{"formula": "non-crystalline HfSiO₄", "case": "reaction Hf-O + HCl → Hf-Cl + H-O of one molecule with one Hf-O bond, at one 2 Å bond picked for a low transition state, with the attacked Hf bonded to 6 O, and the leaving O to 1 Si and 1 Hf at an angle of 164° to the bond, in the product", "xc": "r2SCAN+rVV10", "remark": "a learned potential made the glass; other bonds change too; the molecule falls apart with no barrier; the attacked bond doesn't fully break", "QTAIM charge of the attacked Hf center [e]": 2.64, "atoms-in-molecules (AIM) net charge of the leaving oxygen [e]": -1.45, "Bader charge on the Cl atom of the molecule [e]": -0.70, "net Bader charge on the transferring H [e]": 0.64}
{"formula": "non-crystalline HfAl₂O₅", "case": "reaction Hf-O + H2O → Hf-OH + H-O of one molecule with one Hf-O bond, at one 2.07 Å bond picked for a low transition state, with the attacked Hf bonded to 7 O, and the leaving O to 2 Al and 1 Hf at angles of 103° and 104° to the bond, before the molecule comes", "xc": "r2SCAN+rVV10", "remark": "a learned potential made the glass", "QTAIM charge of the attacked Hf center [e]": 2.62, "atoms-in-molecules (AIM) net charge of the leaving oxygen [e]": -1.53}